First-principles data

adsorbed Sb monomer at a type-B step (triangular microfacet) on Au(111) by RPBE (remark: the same calculation in r2SCAN+rVV10 missed its lab check on barriers) => hopping barrier on the upper terrace 0.111 eV, hopping barrier along the step's foot 0.332 eV, barrier for descending the step by a hop, from its upper edge 0.640 eV, Ehrlich-Schwoebel barrier by a hop (descent saddle less terrace saddle) 0.347 eV, barrier for descending the step by exchange, from its upper edge 0.237 eV, Ehrlich-Schwoebel barrier by exchange (descent saddle less terrace saddle) -0.056 eV
a single Au adatom at a close-packed step of Pt(100) by r²SCAN+rVV10 (remark: this method missed its lab check on barriers; the program warned about an electronic state) => hopping barrier on the upper terrace 0.646 eV, hopping barrier along the step's foot 0.423 eV, barrier for descending the step by a hop, from its upper edge 0.669 eV, Ehrlich-Schwoebel barrier by a hop (descent saddle less terrace saddle) 0.006 eV, barrier for descending the step by exchange, from its upper edge 1.226 eV, Ehrlich-Schwoebel barrier by exchange (descent saddle less terrace saddle) 0.563 eV
adsorbed Ta monomer at a type-B step (triangular microfacet) on Os(0001) by r²SCAN+rVV10 (remark: this method missed its lab check on barriers) => hopping barrier on the upper terrace 0.638 eV, hopping barrier along the step's foot 0.945 eV, barrier for descending the step by a hop, from its upper edge 1.219 eV, Ehrlich-Schwoebel barrier by a hop (descent saddle less terrace saddle) 0.799 eV, barrier for descending the step by exchange, from its upper edge 1.109 eV, Ehrlich-Schwoebel barrier by exchange (descent saddle less terrace saddle) 0.689 eV
single Au adatom at a close-packed step of W(110) by r²SCAN+rVV10 (remark: this method missed its lab check on barriers; the slab's magnetism may be an artefact) => hopping barrier on the upper terrace 0.260 eV, hopping barrier along the step's foot 0.285 eV, barrier for descending the step by a hop, from its upper edge 0.204 eV, Ehrlich-Schwoebel barrier by a hop (descent saddle less terrace saddle) -0.061 eV